Simulation summary

At the r2SCAN with a full core hole level, an O atom (neighbours Zn at 1.89 Å (which has 5 O), Ga at 1.92 Å (4 O), Zn at 1.97 Å (4 O), In at 2.45 Å (6 O); 3.93 Å from the defect) at an O vacancy (charge +2; the missing O was bonded to 2 In, 1 Ga and 1 Zn; nearest metals In at 2.2 Å, Ga at 2.3 Å, In at 2.3 Å, Zn at 2.9 Å and Zn at 3.4 Å) in amorphous In-Ga-Zn oxide (In:Ga:Zn = 2:1:3) (remark: such values missed their lab check; a learned potential made the glass; includes a lasting rearrangement of the glass) shows an O K-edge XAS onset shift vs. the same atom in the defect-free structure of -0.02 eV and a shift in the center of gravity of the O K-edge absorption relative to the same atom without the defect of 0.14 eV.